When Tb incorporated on the Bi sublattice in high-temperature monoclinic bismuth orthophosphate (growth conditions giving the lowest defect formation energy) is calculated with r2SCAN with HSE06 band edges (remark: further charges may be stable), the formation energy with Fermi level in mid gap is 0.47 eV.
When Cl on S's site in SrB2S4 (P21/c) (site 4e at 0.27 0.01 0.86, in the growth that favours it most) is calculated with r2SCAN with HSE06 band edges (remark: further charges may be stable), the formation energy with Fermi level in mid gap is 1.51 eV.